Task: estimate the PET-MAD-S 1.6 (machine-learned potential) result for Ag4Al (Immm) (remark: without LO-TO splitting).
Answer: maximum zone-center phonon frequency (no LO-TO splitting) 201 cm-1

Task: estimate the DFT (PBEsol) result for ZrCuZn2 (F-43m).
Answer: mean atomic volume 14.9 Å3/atom

Q: What does PET-OMAD-S (machine-learned potential) give for Al3Ga2PAs4 (Imm2) (at 0.5 GPa) (remark: without LO-TO splitting)?
A: The maximum zone-center phonon frequency (no LO-TO splitting) is 416 cm-1.

Q: What does r2SCAN+rVV10 give for Pt2ZrS4Te2 (P3m1, No. 156)?
A: The formation energy from the elements is -0.76 eV/atom.